DFT results

At the r2SCAN+rVV10 level, a surface Si atom (bonded to 3 Si, and to Co of the adsorbate; level with the adsorbate-free surface's top heavy atom) beside the adsorbed product of the step Si-H* + CoCp(CO)2 → Si-Co(CO)2* + CpH on Si(100)-(2×1), with one H on each dimer atom (coverage 0.85 per nm²) (remark: the product may have lower forms) shows a shortest Si–Si bond length of 2.36 Å, a largest bonded Si–Si distance of 2.40 Å and a substrate–adsorbate bond distance d(Si–Co) of 2.25 Å.